DFT results

In the lab, Ag2MoO4 (Fd-3m) shows a density of 6.18 g/cm³. r²SCAN gives Ag2MoO4 (Fd-3m) a mass per unit volume of 6.20 g/cm3, an energy relative to competing phases of -24 meV/atom and a cohesive energy of 4.54 eV atom⁻¹. r²SCAN+rVV10 gives PaBaN₂ (Fd3̄m, cubic) a mass per unit volume of 9.31 g/cm3, an energy relative to competing phases of 39 meV/atom, a cohesive energy of 6.14 eV atom⁻¹ and a density of states at the Fermi level of 0.55 per eV per atom. Measurements on ZrO2 (monoclinic, P21/c) find a density of 5.83 g/cm³. Measurements on ZrO2 (phase not stated) find a cohesive energy of 7.7 eV per atom (heat of atomization, solid oxide). r²SCAN predicts that zirconium dioxide (ZrO₂) (Pbcn, orthorhombic) has a mass per unit volume of 5.48 g/cm3 and a cohesive energy of 7.49 eV atom⁻¹. r²SCAN predicts that Ni₃Pr₇ (P6₃mc, hexagonal) has a mass per unit volume of 6.96 g/cm3, an energy relative to competing phases of 6 meV/atom and a density of states at the Fermi level of 1.00 per eV per atom.